Task: estimate the PBEsol on r²SCAN+rVV10 geometries result for a vacuum-separated HfO2 (100) slab containing 6 cation planes and constructed from the antipolar orthorhombic structure (space group Pbca) (hkl in the 10.0 × 5.2 × 5.0 Å cell setting, O → 2 F substitution at a coverage of 1 per 26 Å² on each surface) (remark: not checked against measurements; the bare film is only metastable).
Answer: energy change from the bare film (per O replaced by 2 F, taking up HF and giving off H2O, negative if favorable) -2.425 eV